{"compound": "clean Co(0001) surface", "system": "surface Co atom (bonded to H and 9 Co; level with the adsorbate-free surface's top heavy atom; one of 4 alike) beside reacted H2Se (split into Se (on Co) and 2 × H (on Co)), at a coverage of 1.19/nm²", "method": "RPBE ΔSCF on r²SCAN+rVV10 geometries", "remark": "its lab check passed, but had no case like this; its calibration, in a metal, may not carry over; other products may be lower; about the mean of a spin-split line", "core-level Co 2p3/2 binding energy (from the Fermi level, calibrated to one measured line) [eV]": 778.17}